Simulation summary

compound	space group	functional	result
Na2Sb4O7	C2/c, #15	r2SCAN	electrons per atom (filled shells, Sb 5s) 1.5; band centre from the valence band top (filled shells, Sb 5s) -6.11 eV; electrons per atom (filled shells, Sb 5p) 1.6; band centre from the valence band top (filled shells, Sb 5p) -3.17 eV; electrons per atom (filled shells, O 2p) 5.1; band centre from the valence band top (filled shells, O 2p) -2.83 eV
GaAsO3	Cm, #8	r2SCAN	electrons per atom (filled shells, Ga 4s) 0.5; band centre from the valence band top (filled shells, Ga 4s) -6.15 eV; electrons per atom (filled shells, Ga 4p) 0.8; band centre from the valence band top (filled shells, Ga 4p) -4.01 eV; electrons per atom (filled shells, As 4s) 1.4; band centre from the valence band top (filled shells, As 4s) -6.59 eV
Ta2Pt9In	P4/mmm, #123	r2SCAN	electrons per atom (filled shells, In 5p) 2.2; band centre from the Fermi level (filled shells, In 5p) -5.12 eV
LaIr12B6	R-3m, #166	r2SCAN	electrons per atom (filled shells, B 2p) 2.5; band centre from the Fermi level (filled shells, B 2p) -5.43 eV
Ba6Pd2HBr3	C2/m	r²SCAN+rVV10	electrons per atom (filled shells, Br 4p) 5.8; band centre from the Fermi level (filled shells, Br 4p) -5.67 eV
PbCuPdF6	C2, #5	r²SCAN+U	electrons per atom (filled shells, Pd 4d) 8.4; band centre from the valence band top (filled shells, Pd 4d) -1.34 eV; electrons per atom (filled shells, F 2p) 5.6; band centre from the valence band top (filled shells, F 2p) -4.34 eV
Cu2AgGa2	Cmmm, #65	r2SCAN	electrons per atom (filled shells, Ga 4p) 2.4; band centre from the Fermi level (filled shells, Ga 4p) -3.95 eV
Tl3WO7	Cmcm, #63	r2SCAN	electrons per atom (filled shells, Tl 6s) 1.0; band centre from the Fermi level (filled shells, Tl 6s) -6.12 eV; electrons per atom (filled shells, Tl 6p) 0.7; band centre from the Fermi level (filled shells, Tl 6p) -4.55 eV; electrons per atom (filled shells, W 5d) 3.0; band centre from the Fermi level (filled shells, W 5d) -6.14 eV
C3H5NS2	P-1, #2	r²SCAN+rVV10	electrons per atom (filled shells, C 2p) 2.7; band centre from the valence band top (filled shells, C 2p) -5.70 eV; electrons per atom (filled shells, H 1s) 0.6; band centre from the valence band top (filled shells, H 1s) -6.40 eV; electrons per atom (filled shells, N 2p) 3.6; band centre from the valence band top (filled shells, N 2p) -6.29 eV
Fe3Ni7	C2/m, #12	r2SCAN	electrons per atom (filled shells, Fe 3d) 6.6; band centre from the Fermi level (filled shells, Fe 3d) -3.64 eV; electrons per atom (filled shells, Ni 3d) 8.8; band centre from the Fermi level (filled shells, Ni 3d) -2.47 eV
Mg2NbPt9	P4/mmm, #123	r2SCAN	electrons per atom (filled shells, Nb 4d) 4.1; band centre from the Fermi level (filled shells, Nb 4d) -3.81 eV; electrons per atom (filled shells, Pt 5d) 9.0; band centre from the Fermi level (filled shells, Pt 5d) -3.49 eV
Ca7In3N2	Cmmm, #65	r2SCAN	electrons per atom (filled shells, In 5s) 1.5; band centre from the Fermi level (filled shells, In 5s) -5.11 eV; electrons per atom (filled shells, In 5p) 3.1; band centre from the Fermi level (filled shells, In 5p) -1.04 eV; electrons per atom (filled shells, N 2p) 4.9; band centre from the Fermi level (filled shells, N 2p) -1.86 eV
VCrB4	I-4m2, #119	r2SCAN	electrons per atom (filled shells, V 3d) 3.9; band centre from the Fermi level (filled shells, V 3d) -3.27 eV; electrons per atom (filled shells, Cr 3d) 5.0; band centre from the Fermi level (filled shells, Cr 3d) -3.05 eV; electrons per atom (filled shells, B 2p) 2.6; band centre from the Fermi level (filled shells, B 2p) -6.15 eV
SiPF	P3m1	r²SCAN+rVV10	electrons per atom (filled shells, Si 3p) 1.9; band centre from the valence band top (filled shells, Si 3p) -4.83 eV; electrons per atom (filled shells, P 3p) 3.7; band centre from the valence band top (filled shells, P 3p) -2.20 eV; electrons per atom (filled shells, F 2p) 5.6; band centre from the valence band top (filled shells, F 2p) -5.50 eV
Ca2Au2BiSb	Pm	r²SCAN+rVV10	electrons per atom (filled shells, Sb 5s) 1.8; band centre from the Fermi level (filled shells, Sb 5s) -10.05 eV; electrons per atom (filled shells, Sb 5p) 4.2; band centre from the Fermi level (filled shells, Sb 5p) -3.30 eV
Sr6Pt2N	P21/c	r2SCAN	electrons per atom (filled shells, Pt 5d) 9.6; band centre from the Fermi level (filled shells, Pt 5d) -2.67 eV; electrons per atom (filled shells, N 2p) 4.9; band centre from the Fermi level (filled shells, N 2p) -1.96 eV
Pd3VTe4	R3m, #160	r²SCAN+rVV10	electrons per atom (filled shells, Te 5p) 4.2; band centre from the Fermi level (filled shells, Te 5p) -3.43 eV
SrPt2Al3	C2/m, #12	r2SCAN	electrons per atom (filled shells, Pt 5d) 9.1; band centre from the Fermi level (filled shells, Pt 5d) -4.05 eV; electrons per atom (filled shells, Al 3p) 2.2; band centre from the Fermi level (filled shells, Al 3p) -3.67 eV
Li2BaHfS4	I-42m, #121	r2SCAN	electrons per atom (filled shells, Ba 5p) 6.0; band centre from the valence band top (filled shells, Ba 5p) -11.83 eV; electrons per atom (filled shells, Hf 5d) 2.6; electrons per atom (filled shells, S 3p) 5.0; band centre from the valence band top (filled shells, S 3p) -1.57 eV
TbPd2Ge2	I4/mmm, #139	r2SCAN	electrons per atom (filled shells, Ge 4p) 2.9; band centre from the Fermi level (filled shells, Ge 4p) -3.53 eV
C13H14BrNO2S2	P-1, #2	r²SCAN+rVV10	electrons per atom (filled shells, N 2p) 3.5; band centre from the valence band top (filled shells, N 2p) -3.82 eV; electrons per atom (filled shells, S 3p) 3.9; band centre from the valence band top (filled shells, S 3p) -3.15 eV; electrons per atom (filled shells, Br 4p) 5.0; band centre from the valence band top (filled shells, Br 4p) -2.79 eV
C2H10Ga2Ge4N2O12	P-1, #2	r²SCAN+rVV10	electrons per atom (filled shells, Ga 4p) 0.8; band centre from the valence band top (filled shells, Ga 4p) -2.84 eV; electrons per atom (filled shells, Ge 4s) 0.5; band centre from the valence band top (filled shells, Ge 4s) -6.82 eV; electrons per atom (filled shells, Ge 4p) 1.0; band centre from the valence band top (filled shells, Ge 4p) -3.52 eV
NaSc3(H2PO3)6(HPO3)2	P-1, #2	r2SCAN	electrons per atom (filled shells, Sc 3d) 1.1; band centre from the valence band top (filled shells, Sc 3d) -3.16 eV; electrons per atom (filled shells, H 1s) 0.8; band centre from the valence band top (filled shells, H 1s) -4.36 eV; electrons per atom (filled shells, P 3p) 1.5; band centre from the valence band top (filled shells, P 3p) -5.12 eV
C12H18Cl2N2O2	P-1	r²SCAN+rVV10	electrons per atom (filled shells, C 2p) 2.8; band centre from the valence band top (filled shells, C 2p) -5.13 eV; electrons per atom (filled shells, H 1s) 0.6; band centre from the valence band top (filled shells, H 1s) -5.73 eV; electrons per atom (filled shells, O 2p) 5.0; band centre from the valence band top (filled shells, O 2p) -3.23 eV
BaPtSb	I41md, #109	r²SCAN+rVV10	electrons per atom (filled shells, Sb 5p) 4.0; band centre from the Fermi level (filled shells, Sb 5p) -2.67 eV
Ni2In3	P-3m1	r2SCAN	electrons per atom (filled shells, Ni 3d) 8.9; band centre from the Fermi level (filled shells, Ni 3d) -1.79 eV; electrons per atom (filled shells, In 5s) 1.1; band centre from the Fermi level (filled shells, In 5s) -6.19 eV; electrons per atom (filled shells, In 5p) 2.2; band centre from the Fermi level (filled shells, In 5p) -3.67 eV
SrScAs	P4/nmm	r²SCAN+rVV10	electrons per atom (filled shells, Sc 3d) 2.0; band centre from the Fermi level (filled shells, Sc 3d) -1.77 eV; electrons per atom (filled shells, As 4s) 1.7; band centre from the Fermi level (filled shells, As 4s) -11.07 eV; electrons per atom (filled shells, As 4p) 4.4; band centre from the Fermi level (filled shells, As 4p) -3.04 eV
Zr2Se3	P-31c, #163	r2SCAN	electrons per atom (filled shells, Zr 4d) 2.9; electrons per atom (filled shells, Se 4p) 4.5; band centre from the Fermi level (filled shells, Se 4p) -4.08 eV
Co2RhTa4Se12	C2/m, #12	r²SCAN+rVV10	electrons per atom (filled shells, Co 3d) 7.8; band centre from the Fermi level (filled shells, Co 3d) -1.78 eV; electrons per atom (filled shells, Rh 4d) 8.1; band centre from the Fermi level (filled shells, Rh 4d) -2.14 eV; electrons per atom (filled shells, Ta 5d) 3.9; electrons per atom (filled shells, Se 4p) 4.3
Ba6BiTe2At3	C2/m, #12	r²SCAN+rVV10	electrons per atom (filled shells, Te 5s) 1.8; band centre from the Fermi level (filled shells, Te 5s) -11.88 eV; electrons per atom (filled shells, Te 5p) 5.4; band centre from the Fermi level (filled shells, Te 5p) -3.61 eV; electrons per atom (filled shells, At 6p) 5.7; band centre from the Fermi level (filled shells, At 6p) -5.21 eV
Li2Th(AsO4)2	P21/c	r2SCAN	electrons per atom (filled shells, As 4p) 1.2; band centre from the valence band top (filled shells, As 4p) -4.20 eV; electrons per atom (filled shells, O 2p) 4.9; band centre from the valence band top (filled shells, O 2p) -1.89 eV
TlPuCl6	R-3, #148	r²SCAN+U	electrons per atom (filled shells, Tl 6s) 1.9; band centre from the valence band top (filled shells, Tl 6s) -2.68 eV; electrons per atom (filled shells, Tl 6p) 0.6; electrons per atom (filled shells, Pu 6d) 2.4; electrons per atom (filled shells, Pu 5f) 4.8; band centre from the valence band top (filled shells, Pu 5f) -1.96 eV